Crystal, Space group, Method, Remark, Enthalpy of formation [eV/atom]
CaSnO3, I4/mcm, SevenNet-0 (machine-learned potential), -, -2.22
SrLaVO₄, I4mm, r2SCAN meta-GGA, -, -3.22
BaCaTiSe₄, P2₁/m, DFT-LDA, doubtful: it includes the strain energy of another functional's geometry, -1.60
ordered HfPtS₀.₅Se₃.₅, P3m1, rev-vdW-DF2, -, -0.92
CoNi₁₂Ag₃, P4/mmm, HSE06 hybrid DFT, doubtful: the cell isn't fully relaxed, 0.12
YPdSb₂, P4/nmm, HSE06 hybrid DFT, -, -0.98
LaPt₂Al₂, P4/nmm, rev-vdW-DF2, doubtful: it includes the strain energy of another functional's geometry, -1.12
Rb₂Hg₃Pb₂S₈, P1̄, HSE06 hybrid DFT, -, -0.44
PVO₄, Cmcm, GGA-PBEsol, -, -1.83
PbTe₃, P4/nmm, r2SCAN meta-GGA, -, -0.16
TiB12, Fm-3m, GGA-PBEsol, -, -0.10
FeCoGa, P3m1, DFT-LDA, -, -0.22
ordered Ba₀.₇₅Ca₀.₂₅Se, P4/mmm, DFT-LDA, -, -2.01
FePt8, I4/mmm, SOGGA, -, -0.11
La₂FeAlO₆, P4/mmm, HSE06 hybrid DFT, doubtful: it includes the strain energy of another functional's geometry, -3.03
Zr₃P₄, I4̄3d, DFT-LDA, -, -1.23
Ru₂Co₅Ni, I4/mmm, BEEF-vdW, doubtful, 0.15
MgTa₂B₆, P6/mmm, HSE06 hybrid DFT, doubtful: it includes the strain energy of another functional's geometry, -0.62
Ge₅C₃, P4̄m2, HSE06 hybrid DFT, doubtful: it includes the strain energy of another functional's geometry, 1.17
Ba₂IrCuIn₄, Amm2, DFT-LDA, doubtful: it includes the strain energy of another functional's geometry, -0.34
AuPb, P6₃/mmc, PET-OMat-S (machine-learned potential), -, -0.09
AgZn₂GaSe₄, I4̄2m, GGA-PBEsol, -, -0.53
Tl₂MnSiTe₄, I4̄2m, r2SCAN+rVV10, -, -0.36
Al₃As₂Sb, Immm, GGA-PBEsol, -, -0.14